Calculated properties

Within DFT (r2SCAN), the 12 non-hydroxyl O atoms (those within 4 Å of the defect) at interstitial H (charge +1; as a hydroxyl; nearest metals Ga at 2.4 Å, Zn at 2.5 Å, Zn at 2.6 Å, In at 2.9 Å and Zn at 2.9 Å) in a-InGaZnO$_{4}$ (cooling rate 270 K/ps) (remark: not checked against measurements; a learned potential made the glass; includes a lasting rearrangement of the glass; without the cell's charged background, about 0.2 eV higher per unit of positive charge) is found to have a mean initial-state ΔE$_{B}$(O 1s) relative to the same atoms with no defect of 0.08 eV.